Computed values

Calculations on MoF6 adsorbed on a full inhibitor layer of butylphosphonic acid (bound by BuPO3H2 + OH* → PC4H10O3* + H2O; 5.4 per nm²), less one molecule per cell, on amorphous Al<sub>2</sub>O<sub>3</sub> with 7.2 OH/nm² (1.11 nm² supercell) with transition-state theory on optB88-vdW//r²SCAN+rVV10 (remark: not checked against measurements; one patch of a glass that a learned potential made; the reference layer relaxed to a lower form; the slab has a lower form; with estimated vibrations) yield a molecular desorption activation energy from the local Arrhenius slope at 400 °C of 0.74 eV, a decadic logarithm of the molecular desorption rate constant in s⁻¹ at 250 °C of 8.1, a decadic logarithm of the molecular desorption rate constant in s⁻¹ at 400 °C of 9.8 and a decadic logarithm of the molecular desorption rate constant in s⁻¹ at 550 °C of 10.8.
Calculations on the etch step CH3Cl(g) → CH3 (on 1 O and 1 Sr) + Cl (on 2 Sr) (CH3Cl breaking its C-Cl bond) on bare tetragonal SrTiO3(001), SrO-ended (1.21 nm² cell) with RPBE//r²SCAN+rVV10 (remark: not checked against measurements) yield an energy barrier from the adsorbed state of 1.12 eV, a transition-state energy relative to the separated reactants of 1.14 eV and a barrier height for the reverse reaction of 2.55 eV.
With r²SCAN-D4//ωB97X-D3(BJ), we obtain for the gas-phase dissociation n-C4F9 → CF3CF2CF2CF + F (parent molecule: nonafluorobutyl radical) (remark: not checked against measurements) a bond dissociation energy at 0 K of 5.11 eV.
Calculations on the reaction CH3I* → CH3* + I* on Co/Si-terminated CoSi(100) with optB88-vdW//rev-vdW-DF2 (remark: the same calculation in rev-vdW-DF2 missed its lab check) yield an E<sub>a</sub> from the adsorbed reactant of 0.51 eV and an E<sub>TS</sub> relative to the gas-phase reactant of -0.54 eV.
Calculations on the reaction Zr* + 4 F* + 2 HNMe2(g) → Zr vacancy + ZrF2(NMe2)2(g) + 2 HF(g) at a top Zr atom (originally bonded to 6 F) on β-ZrF<sub>4</sub> (100) surface (1.54 nm² surface cell) with RPBE//r²SCAN+rVV10 (remark: r2SCAN+rVV10 missed its lab check on which materials etch) yield a ΔE<sub>rxn</sub> per atom removed (overall reaction) of 3.13 eV.
With r²SCAN+rVV10, we obtain for a Re atom (bonded to 3 O and C) of gaseous methyltrioxorhenium (ReO3Me) (isolated molecular species) an interatomic distance between bonded Re and O atoms of 1.70 Å and an interatomic distance between bonded Re and C atoms of 2.07 Å.
Calculations on Y on Mo's site at the top of the slip by 1/2[1-11] on (110) in Mo (molybdenum) in Im-3m with RPBE on r²SCAN geometries (remark: not checked against measurements) yield a segregation energy at the site closest to the fault plane (negative = bound) of -0.662 eV.
With LAK on r²SCAN geometries, we obtain for a Zn atom (bonded to 5 O; 3.69 Å from the defect) at an O vacancy holding two H (charge +2; as one H on metal and a hydroxyl; the missing O was bonded to 3 In and 1 Zn; nearest metals In at 2.0 Å, In at 2.3 Å, In at 2.4 Å, Zn at 2.4 Å and Zn at 3.0 Å) in amorphous InGaZnO4 (remark: such values missed their lab check; a learned potential made the glass) a nuclear quadrupole coupling constant C_Q of ⁶⁷Zn of 31.5 MHz.